Q: What does r2SCAN with spin–orbit coupling give for BaCaZnTe3 (Cmcm, no. 63)?
A: The r2SCAN Eg w/ SOC is 1.43 eV.

Q: What does r2SCAN shifted to the HSE06 gap give for Pm6ReO12 (R-3, no. 148)?
A: The n∞ is 2.09, the high-frequency relative permittivity is 4.38, the real refractive index (589 nm) is 2.12, the optical birefringence (λ → ∞) is 0.045, the birefringence Δn at 589 nm is 0.033 and the direct optical absorption onset E_onset at 1 μm⁻¹ is 1.73 eV.

Q: What does HSE06 hybrid DFT give for TlBi2NiO6 (R3)?
A: The calculated direct gap Eg^dir is 1.18 eV and the calculated Eg^SOC is 0.81 eV.

Q: What does r2SCAN meta-GGA give for Ti2Pt4Zn3 (C2/m)?
A: The imaginary dielectric function ε2 (interband only) at 3 eV is 19 and the imaginary dielectric function ε2 (interband only) at 5 eV is 9.5.

Task: estimate the r2SCAN meta-GGA result for LaRhSi2 (Cmcm).
Answer: ħω_p (intraband, unscreened) 4.63 eV, minimum unscreened plasma energy over polarizations 2.71 eV, energy of the lowest plasmon mode 15.40 eV, solar absorptance αs (opaque) 45 %, VLT (10 nm film) 31 % and hyperbolic spectral bandwidth Δ(ħω) 0.00 eV

Task: estimate the r2SCAN meta-GGA result for Sc6IrZn3 (P21/m, no. 11).
Answer: g(EF) 0.60 per eV per atom

Q: What does HSE06 hybrid DFT give for Cs2BaPu2O7 (I4/mmm, no. 139)?
A: The calculated energy gap is 2.8 eV.

Task: estimate the r2SCAN meta-GGA result for Y4Rh3Zn (P4/mmm, no. 123).
Answer: volume-normalised absorption cross-section of a small spherical particle in water over 400–700 nm 23 μm²/μm³ and volume-normalised absorption cross-section of a small spherical particle in water over 700–1350 nm 7.0 μm²/μm³